Calculated properties

## NbBeB [P-6m2]
DFT-PBEsol results
PBEsol orientation-averaged coefficient of linear thermal expansion α at 300 K in the full quasiharmonic approximation: 5.4 ppm/°C
absolute ratio of negative- to positive-Grüneisen mode contributions to thermal expansion at 300 K (PBEsol): 0.0 %